Computed values

## silver iron fluoride AgFe$_{4}$F$_{14}$ (P2$_{1}$/c, No. 14)
r²SCAN+U results
bulk modulus K: 62 GPa

## AuIn$_{2}$AsTe$_{2}$ (I$\bar{4}$2m, No. 121)
r²SCAN results
bulk modulus K: 26 GPa

## barium ruthenium fluoride BaRuF$_{5}$ (P2$_{1}$2$_{1}$2$_{1}$, No. 19)
r²SCAN+U results
bulk modulus K: 56 GPa

## cobalt palladium germanide CoPd$_{5}$Ge$_{3}$ (R3m, No. 160)
r²SCAN results
bulk modulus K: 163 GPa

## hafnium titanium selenide HfTi$_{2}$Se$_{4}$ (Pnnm, No. 58)
r²SCAN+rVV10 results
bulk modulus K: 91 GPa

## scandium cobalt arsenide Sc$_{3}$CoAs$_{2}$ (Pnma, No. 62)
r²SCAN results
bulk modulus K: 104 GPa

## Pd7RhSe8 (P-4)
r²SCAN results
bulk modulus K: 104 GPa

## scandium nickel rhodium silicide Sc$_{6}$Ni$_{8}$Rh$_{8}$Si$_{7}$ (Fm$\bar{3}$m, No. 225)
r²SCAN results
bulk modulus K: 183 GPa

## Ge$_{2}$TeO$_{6}$ (P$\bar{3}$1m, No. 162)
r²SCAN results
bulk modulus K: 203 GPa

## KBaNiIrO$_{6}$ (C2/m, No. 12)
r²SCAN results
bulk modulus K: 100 GPa

## manganese aluminum carbide MnAl$_{4}$C$_{4}$ (P6$_{3}$/mmc, No. 194)
r²SCAN results
bulk modulus K: 166 GPa

## anti-Ruddlesden–Popper Ba4As2O (I4/mmm)
r²SCAN+rVV10 results
bulk modulus K: 44 GPa

## titanium molybdenum rhenium sulfide Ti$_{4}$Mo$_{13}$Re$_{3}$S$_{32}$ (R3m, No. 160)
r²SCAN results
bulk modulus K: 96 GPa

## CuMn3F8 (P1)
r²SCAN+U results
bulk modulus K: 95 GPa

## chromium arsenide Cr$_{3}$As (Pm$\bar{3}$n, No. 223)
r²SCAN results
bulk modulus K: 48 GPa

## titanium oxide TiO$_{2}$ (Pn$\bar{3}$m, No. 224)
r²SCAN results
bulk modulus K: 197 GPa
expt.: TiO2 (rutile, P42/mnm): bulk modulus = 222 GPa (K' fixed at 4, high-pressure X-ray diffraction)